Computed values

| Compound | Space group | System | Functional | Cleavage energy [J/m2] |
|---|---|---|---|---|
| ZrSnTe4 | Cmc21 | sheet, 1 layer | PET-MAD-S 1.6+D3(BJ) (machine-learned potential) | 0.36 |
| In4Se3S | Pm | sheet, 2 layers | PET-MAD-S 1.6+D3(BJ) (machine-learned potential) | 0.32 |
| InSbSTe₂ | Pm | two-dimensional crystal, 2 ML | PET-MAD-S 1.6+D3(BJ) (machine-learned potential) | 0.40 |
| Mn₂NiO₈ | P3̄ | two-dimensional crystal, 2 ML | rVV10 | 0.33 |
| WMoS₂Te₂ | Pm | two-dimensional crystal, 2 ML | rVV10 | 0.47 |
| InGaSSe | Cm | two-dimensional crystal, 1L nanosheet | PET-OMat-S+D3(BJ) (machine-learned potential) | 0.38 |
| CoI₃ | R3̄ | two-dimensional crystal, 2 ML | rVV10 | 0.35 |
| ZrV₂Te₆ | C2/m | two-dimensional crystal, 1L nanosheet | r2SCAN+D3(BJ) | 0.40 |
| Nb₂Sn₃S₆Se₄ | Cm | two-dimensional crystal, 2 ML | MACE-MPA-0+D3(BJ) (machine-learned potential) | 0.44 |
| HfSeTe | Pm | two-dimensional crystal, 2 ML | rVV10 | 0.39 |
| Li₂PdI₆ | P3̄1m | two-dimensional crystal, 1L nanosheet | rVV10 | 0.26 |
| Bi2Sb2S3Te3 | Pm | sheet, 1 layer | rVV10 | 0.37 |